Calculated properties

Task: estimate the PBEsol result for orthorhombic Sn2NF4Cl [Pmmm].
Answer: average DOS within approximately ±0.2 eV of the Fermi level 0.602 states/eV per atom

Q: What does PBEsol give for GeSi3 [Cm]?
A: The calculated band gap E_g is 0.4 eV.

Task: estimate the r²SCAN result for cubic GeTe [Fm-3m].
Answer: calculated band gap E_g 0.2 eV
In the lab, GeTe (R3m) shows an optical gap of 0.8 eV (crystalline, approximate absorption edge, probably Burstein-shifted above the true gap).

Task: estimate the PBE+D3(BJ) result for LiInNF [R3m] (remark: doubtful).
Answer: hole effective mass (harmonic mean over directions) 0.390 mₑ

Task: estimate the RPBE result for hexagonal Al2Ta [P6/mmm] (remark: without LO-TO splitting).
Answer: highest phonon wavenumber at q = 0 (without LO–TO splitting) 370 1/cm

Q: What does PBE0@PBE give for 2H-tungsten diselenide ((0001) in-plane biaxial strain of -1.2%)?
A: The calculated minimum direct energy gap is 3.035 eV.
In experiments on unstrained WSe2 (2H, P63/mmc), the smallest direct gap is 1.73 eV.

Q: What does LDA give for trigonal ordered ZnS0.5Se0.5 [P3m1] (uniaxially strained by +1% along [11-20])?
A: The energy difference ΔE with respect to the unstrained lattice is 0.532 meV atom⁻¹ and the tension-positive uniaxial stress is 0.915 GPa.

Q: What does LDA give for orthorhombic B8N7As [Fmm2]?
A: The formation enthalpy is -1.0 eV/atom.

Q: What does PBEsol give for alpha-PbO2-type SnO2 [Pbcn]?
A: The average electron effective mass is 0.17 mₑ.
Measurements on SnO2 (P42/mnm) find an electron mass of 0.3 m_e (density-of-states).

Task: estimate the LDA result for HfSiO4 [I-4m2].
Answer: calculated band gap E_g 4.0 eV
As measured, HfSiO4 (amorphous) has a band gap of 6.0 eV.

Task: estimate the PBE result for TiAl [P4/mmm] (on the lattice of MnAl).
Answer: average DOS within approximately ±0.2 eV of the Fermi level 0.804 states/eV per atom, average Fermi velocity 3.990 10⁵ m/s, unscreened plasma energy averaged over polarisation directions 5.431 eV, in-plane Drude plasma frequency 5.693 eV, Drude plasma energy ħω_p along the c axis 4.863 eV and ρ_0λ averaged over transport directions 7.520 10⁻¹⁶ Ω m²

Task: estimate the revTPSS result for trigonal ordered Ge0.25Si0.75O2 [P3m1].
Answer: calculated minimum direct energy gap 5.076 eV